BaSrW2O8 (space group I-4m2), (100) surface, 7.8 Å film
functional: r²SCAN
calculated band gap: 5.1 eV

HfNbIn intermetallic (space group I4mm)
functional: HSE
calculated band gap: 0.0 eV

Au2Ag3 intermetallic, (100) film, thickness t ≈ 10 Å
functional: HSE
calculated band gap: 0.0 eV

Co3Ni2 intermetallic (space group R-3m), (11-20) face, 4.9-Å-thick slab
functional: GGA-PBEsol
calculated band gap: 0.0 eV

MgCdSSe (space group Pmn21), (100) surface, 6.2 Å film
functional: GGA-PBEsol
calculated band gap: 2.3 eV

Mg2Pd3Sn intermetallic (space group C2/m)
functional: HSE
calculated band gap: 0.0 eV

Nb6Ru7 (space group R-3m)
functional: r²SCAN+SOC
calculated band gap: 0.0 eV

Ga5N2As2Sb (space group R3m), (11-20) surface, 3.7 Å film
functional: HSE
calculated band gap: 2.3 eV